Simulation summary

Task: estimate the HSE12s result for the (10-11) surface of hexagonal diamond Si [P63/mmc] (13.2 Å film, hydrogen-capped).
Answer: E_vac − E_CBM 3.61 eV

Task: estimate the r2SCAN meta-GGA result for ZrV3C4 [R-3m].
Answer: electronic density of states near the Fermi level (within about 0.2 eV) 0.479 states/eV per atom

Q: What does DFT (PBEsol) give for a thin (100)-oriented layer of Ge2 Mn2 Zr1 (about 8 Å thick (on the ordered crystal's own axes), with Fe for the outermost Mn)?
A: The average distance from each atom to its closest neighbor is 2.455 angstrom, the separation of the outermost nuclei along the surface normal is 6.160 angstrom and the shortest interatomic distance between a substituted site and the remainder of the film is 2.370 angstrom.

Task: estimate the DFT (PBEsol) result for a neutral P-site vacancy (site 2 of 4) in Al3 As2 Ga3 P4 [Cm] (36-atom cell, from the pure elements).
Answer: defect formation enthalpy ΔH_f 3.82 eV

Q: What does DFT (PBEsol) give for Pb8 S3 Se6 Sn2 Te1 [Pm]?
A: The calculated E_gap is 0.00 eV.

Task: estimate the r2SCAN meta-GGA result for a neutral Rh-site vacancy (8-fold site) in Rh4 Y3 Zr1 [P4/mmm] (32-atom cell, from the pure elements).
Answer: defect formation enthalpy ΔH_f 1.72 eV

Task: estimate the DSH result for Cr1 F6 K2 Na1 [Fm-3m].
Answer: calculated maximum gap around the Fermi energy 12.04 eV, calculated HOMO-LUMO gap 12.04 eV and maximum atom-resolved spin moment 2.637 μB

Q: What does HSE06 hybrid DFT give for an As atom occupying a Te lattice site (site 2 of 2) in Pb4 Se2 Sn1 Te3 [C2/m] (1 in 9) (remark: doubtful: it includes the strain energy of another functional's geometry)?
A: The energy of substitution is 1.36 eV.